According to harmonic transition-state theory on RPBE//rev-vdW-DF2, the formation of CH3C(CH3)N* and CH3* from (CH3)3CN* on (10-11)-oriented hexagonal MoSi2 with a terminating Si layer has a log10 of the forward rate constant in s⁻¹ (200 °C) of -6.6, a log10 of the forward rate constant in s⁻¹ (300 °C) of -3.1, a log10 of the forward rate constant in s⁻¹ (400 °C) of -0.5 and a log10 of the backward rate constant in s⁻¹ (300 °C, per site at unit coverages) of -9.5.

At the r²SCAN+rVV10 level, the 8-cation-layer α-Al2O3(0001) slab (corundum, R-3c) in vacuum (indexed with a = 4.8 Å, b = 4.8 Å, c = 13.0 Å, coverage of 2 H2O per 20 Å² on each surface) (remark: not checked against measurements) shows a surface stress along the cell's 4.75 Å edge (positive if tensile) of -3.38 N/m, a surface stress perpendicular to the cell's 4.75 Å edge (positive if tensile) of -1.62 N/m and a magnitude of the shear surface stress along the cell's 4.75 Å edge of 0.48 N/m.